When a nickel-for-zirconium substitution in monoclinic zirconium(IV) oxide (N↑ − N↓ equivalent to 2 μB at q = 0 and 1 μB at q = -1) is calculated with r²SCAN (remark: the same atoms are lower as another defect; the spin is unsure; such values missed their lab check), the effective vibrational energy ħΩ of the charge 0 state along the 0/-1 configuration coordinate is 32 meV, the reorganisation energy λ for q = -1, starting at the q = 0 equilibrium geometry is 1.10 eV, the Huang–Rhys factor for lattice relaxation after the charge-state change 0 → -1, evaluated in charge state -1 is 24, the effective vibrational energy ħΩ of the charge -1 state along the 0/-1 configuration coordinate is 39 meV and the emission bandwidth at 0 K for electron capture by a center of charge 0 is 0.54 eV.
When the oxygen self-interstitial in tetragonal rutile tin(IV) oxide (N↑ − N↓ equivalent to 1 μB at q = +1 and 0 μB at q = 0) is calculated with r²SCAN (remark: one charge would lose its carrier to a band; such values missed their lab check), the effective vibrational energy ħΩ of the charge +1 state along the +1/0 configuration coordinate is 20 meV, the reorganisation energy λ for q = 0, starting at the q = +1 equilibrium geometry is 1.47 eV, the Huang–Rhys factor for lattice relaxation after the charge-state change +1 → 0, evaluated in charge state 0 is 48 and the effective vibrational energy ħΩ of the charge 0 state along the +1/0 configuration coordinate is 27 meV.
We ran HSE on a defect pair of sodium in an interstitial position and zinc on a lattice site in diamond cubic elemental silicon (N↑ − N↓ equivalent to 1 μB at q = 0 and 0 μB at q = -1) (remark: such values missed their lab check) and found that its effective vibrational energy ħΩ of the charge 0 state along the 0/-1 configuration coordinate is 18 meV, its reorganisation energy λ for q = -1, starting at the q = 0 equilibrium geometry is 0.22 eV, its Huang–Rhys factor for lattice relaxation after the charge-state change 0 → -1, evaluated in charge state -1 is 8.1, its effective vibrational energy ħΩ of the charge -1 state along the 0/-1 configuration coordinate is 27 meV and its emission bandwidth at 0 K for electron capture by a center of charge 0 is 0.17 eV.
When a defect pair of a magnesium-for-gallium substitution and a lithium-for-gallium substitution in wurtzite gallium mononitride (N↑ − N↓ equivalent to 2 μB at q = -1 and 1 μB at q = -2) is calculated with DD-r2SCAN (remark: the pair isn't bound at some charges; such values missed their lab check), the effective vibrational energy ħΩ of the charge -1 state along the -1/-2 configuration coordinate is 36 meV, the reorganisation energy λ for q = -2, starting at the q = -1 equilibrium geometry is 0.79 eV, the Huang–Rhys factor for lattice relaxation after the charge-state change -1 → -2, evaluated in charge state -2 is 17, the effective vibrational energy ħΩ of the charge -2 state along the -1/-2 configuration coordinate is 42 meV and the emission bandwidth at 0 K for electron capture by a center of charge -1 is 0.46 eV.
When a lanthanum vacancy in rhombohedral lanthanum aluminium oxide [R$\bar{3}$c, rhombohedral] (N↑ − N↓ equivalent to 2 μB at q = -1 and 1 μB at q = -2) is calculated with HISS (remark: such values missed their lab check), the effective vibrational energy ħΩ of the charge -1 state along the -1/-2 configuration coordinate is 24 meV, the reorganisation energy λ for q = -2, starting at the q = -1 equilibrium geometry is 1.55 eV, the Huang–Rhys factor for lattice relaxation after the charge-state change -1 → -2, evaluated in charge state -2 is 50, the effective vibrational energy ħΩ of the charge -2 state along the -1/-2 configuration coordinate is 26 meV and the emission bandwidth at 0 K for electron capture by a center of charge -1 is 0.55 eV.
When F on O's site next to interstitial H in HfZrO4 [Pc] (on the O site with 1 Hf + 2 Zr neighbours at a mean 2.11 Å, net spin 1 μB at charge +1 and 0 μB at charge 0, in a metastable form at charge +1) is calculated with r²SCAN (remark: one charge is never the lowest (negative U); such values missed their lab check), the effective vibrational energy ħΩ of the charge +1 state along the +1/0 configuration coordinate is 30 meV, the reorganisation energy λ for q = 0, starting at the q = +1 equilibrium geometry is 1.83 eV, the Huang–Rhys factor for lattice relaxation after the charge-state change +1 → 0, evaluated in charge state 0 is 43, the effective vibrational energy ħΩ of the charge 0 state along the +1/0 configuration coordinate is 39 meV and the emission bandwidth at 0 K for electron capture by a center of charge +1 is 0.60 eV.
We ran HISS on Sc on B's site in cubic BAs [F-43m] (net spin 1 μB at charge +1 and 0 μB at charge 0) (remark: it has rearranged away from the named sites; one vibration describes it poorly; such values missed their lab check) and found that its effective vibrational energy ħΩ of the charge +1 state along the +1/0 configuration coordinate is 19 meV, its Huang–Rhys factor for lattice relaxation after the charge-state change +1 → 0, evaluated in charge state 0 is 24, its effective vibrational energy ħΩ of the charge 0 state along the +1/0 configuration coordinate is 19 meV and its emission bandwidth at 0 K for electron capture by a center of charge +1 is 0.10 eV.
When a defect pair of an aluminum-for-hafnium substitution and an aluminum-for-hafnium substitution in monoclinic hafnium(IV) oxide [P2$_1$/c, monoclinic] (N↑ − N↓ equivalent to 0 μB at q = 0 and 1 μB at q = -1, higher-lying local minimum at q = -1) is calculated with r²SCAN (remark: one charge is never the lowest (negative U); such values missed their lab check), the effective vibrational energy ħΩ of the charge 0 state along the 0/-1 configuration coordinate is 55 meV and the effective vibrational energy ħΩ of the charge -1 state along the 0/-1 configuration coordinate is 28 meV.
When a defect pair of a zirconium-for-silicon substitution and an aluminum-for-silicon substitution in alpha-quartz silicon(IV) oxide (N↑ − N↓ equivalent to 2 μB at q = +1 and 1 μB at q = 0, higher-lying local minimum at q = 0) is calculated with r²SCAN (remark: it has rearranged away from the named sites; the same atoms are lower as another defect; one vibration describes it poorly; one charge would lose its carrier to a band; such values missed their lab check), the effective vibrational energy ħΩ of the charge +1 state along the +1/0 configuration coordinate is 30 meV, the Huang–Rhys factor for lattice relaxation after the charge-state change +1 → 0, evaluated in charge state 0 is 78, the effective vibrational energy ħΩ of the charge 0 state along the +1/0 configuration coordinate is 32 meV and the emission bandwidth at 0 K for electron capture by a center of charge +1 is 0.50 eV.
When a defect pair of hydrogen in an interstitial position and a nitrogen-for-oxygen substitution in beta-gallium sesquioxide (3-fold Ga-coordinated O site, mean distance 1.87 Å, total magnetic moment 1 μB for q = +1 and 0 μB for q = 0, metastable configuration for q = +1) is calculated with HSE (remark: one charge is never the lowest (negative U); such values missed their lab check), the effective vibrational energy ħΩ of the charge +1 state along the +1/0 configuration coordinate is 28 meV, the reorganisation energy λ for q = 0, starting at the q = +1 equilibrium geometry is 1.65 eV, the Huang–Rhys factor for lattice relaxation after the charge-state change +1 → 0, evaluated in charge state 0 is 37, the effective vibrational energy ħΩ of the charge 0 state along the +1/0 configuration coordinate is 41 meV and the emission bandwidth at 0 K for electron capture by a center of charge +1 is 0.63 eV.
We ran HSE on a manganese-for-yttrium substitution in cubic yttrium sesquioxide (6-fold O-coordinated Y site, mean distance 2.28 Å, total magnetic moment 4 μB for q = +2 and 3 μB for q = +1) (remark: the same atoms are lower as another defect; such values missed their lab check) and found that its effective vibrational energy ħΩ of the charge +2 state along the +2/+1 configuration coordinate is 31 meV, its reorganisation energy λ for q = +1, starting at the q = +2 equilibrium geometry is 1.48 eV, its Huang–Rhys factor for lattice relaxation after the charge-state change +2 → +1, evaluated in charge state +1 is 38, its effective vibrational energy ħΩ of the charge +1 state along the +2/+1 configuration coordinate is 35 meV and its emission bandwidth at 0 K for electron capture by a center of charge +2 is 0.62 eV.
We ran r²SCAN on O on N's site next to interstitial O in beta-Si3N4 [P63/m] (on the N site with 3 Si neighbours at a mean 1.73 Å, net spin 1 μB at charge 0 and 0 μB at charge -1) (remark: such values missed their lab check) and found that its effective vibrational energy ħΩ of the charge 0 state along the 0/-1 configuration coordinate is 39 meV, its reorganisation energy λ for q = -1, starting at the q = 0 equilibrium geometry is 1.26 eV, its Huang–Rhys factor for lattice relaxation after the charge-state change 0 → -1, evaluated in charge state -1 is 29, its effective vibrational energy ħΩ of the charge -1 state along the 0/-1 configuration coordinate is 38 meV and its emission bandwidth at 0 K for electron capture by a center of charge 0 is 0.54 eV.
When an aluminum-for-carbon substitution in 4H-carborundum (C(k) site, total magnetization 1 μ_B (q = +4) and 2 μ_B (q = +3)) is calculated with r²SCAN (remark: it has rearranged away from the named sites; the spin is unsure; a lower electronic state was found; one vibration describes it poorly; one charge would lose its carrier to a band; such values missed their lab check), the effective vibrational energy ħΩ of the charge +4 state along the +4/+3 configuration coordinate is 32 meV, the Huang–Rhys factor for lattice relaxation after the charge-state change +4 → +3, evaluated in charge state +3 is 30, the effective vibrational energy ħΩ of the charge +3 state along the +4/+3 configuration coordinate is 32 meV and the emission bandwidth at 0 K for electron capture by a center of charge +4 is 0.26 eV.
When a nitrogen-for-oxygen substitution in rutile germanium(IV) oxide [P4$_2$/mnm, tetragonal] (N↑ − N↓ equivalent to 1 μB at q = +2 and 0 μB at q = +1, higher-lying local minimum at q = +2) is calculated with r²SCAN (remark: one charge is never the lowest (negative U); one charge would lose its carrier to a band; such values missed their lab check), the effective vibrational energy ħΩ of the charge +2 state along the +2/+1 configuration coordinate is 35 meV, the reorganisation energy λ for q = +1, starting at the q = +2 equilibrium geometry is 2.02 eV, the Huang–Rhys factor for lattice relaxation after the charge-state change +2 → +1, evaluated in charge state +1 is 36, the effective vibrational energy ħΩ of the charge +1 state along the +2/+1 configuration coordinate is 51 meV and the emission bandwidth at 0 K for electron capture by a center of charge +2 is 0.68 eV.
When a defect pair of indium on a lattice site and gallium on a lattice site in diamond-cubic germanium (N↑ − N↓ equivalent to 0 μB at q = 0 and 1 μB at q = -1) is calculated with DD-r2SCAN (remark: the pair isn't bound at some charges; such values missed their lab check), the effective vibrational energy ħΩ of the charge 0 state along the 0/-1 configuration coordinate is 14 meV, the reorganisation energy λ for q = -1, starting at the q = 0 equilibrium geometry is 0.10 eV, the Huang–Rhys factor for lattice relaxation after the charge-state change 0 → -1, evaluated in charge state -1 is 5.5, the effective vibrational energy ħΩ of the charge -1 state along the 0/-1 configuration coordinate is 17 meV and the emission bandwidth at 0 K for electron capture by a center of charge 0 is 0.10 eV.
When a vacancy of As in zinc-blende AlAs [F-43m] (net spin 1 μB at charge +2 and 0 μB at charge +1) is calculated with r²SCAN (remark: one charge is never the lowest (negative U); such values missed their lab check), the effective vibrational energy ħΩ of the charge +2 state along the +2/+1 configuration coordinate is 17 meV, the reorganisation energy λ for q = +1, starting at the q = +2 equilibrium geometry is 0.61 eV, the Huang–Rhys factor for lattice relaxation after the charge-state change +2 → +1, evaluated in charge state +1 is 33, the effective vibrational energy ħΩ of the charge +1 state along the +2/+1 configuration coordinate is 18 meV and the emission bandwidth at 0 K for electron capture by a center of charge +2 is 0.22 eV.
We ran r²SCAN on a nitrogen-for-oxygen substitution in anatase (titanium(IV) oxide) (N↑ − N↓ equivalent to 1 μB at q = +4 and 2 μB at q = +3, higher-lying local minimum at q = +4) (remark: it has rearranged away from the named sites; one charge is never the lowest (negative U); one vibration describes it poorly; such values missed their lab check) and found that its effective vibrational energy ħΩ of the charge +4 state along the +4/+3 configuration coordinate is 87 meV and its effective vibrational energy ħΩ of the charge +3 state along the +4/+3 configuration coordinate is 36 meV.
We ran r²SCAN on a gold-for-zinc substitution in cubic zinc monosulfide (N↑ − N↓ equivalent to 2 μB at q = +1 and 1 μB at q = 0) (remark: such values missed their lab check) and found that its effective vibrational energy ħΩ of the charge +1 state along the +1/0 configuration coordinate is 8 meV, its reorganisation energy λ for q = 0, starting at the q = +1 equilibrium geometry is 0.16 eV, its Huang–Rhys factor for lattice relaxation after the charge-state change +1 → 0, evaluated in charge state 0 is 11, its effective vibrational energy ħΩ of the charge 0 state along the +1/0 configuration coordinate is 9 meV and its emission bandwidth at 0 K for electron capture by a center of charge +1 is 0.16 eV.